Lu2FeTiO6 [P-1] | r2SCAN+U | Vzz at the Lu nucleus 32.4 ×10²¹ V/m² | asymmetry parameter of the electric field gradient at Lu 0.13 | magnitude of CQ(Lu) 2735 MHz | highest zero-field quadrupole resonance frequency of the Lu nuclei 585 MHz | Vzz at the Fe nucleus 15.6 ×10²¹ V/m² | asymmetry parameter of the electric field gradient at Fe 0.20
ZnMn3Nb2O9 [P3c1] | hybrid DFT (HSE06) | theoretical minimum direct band gap 3.23 eV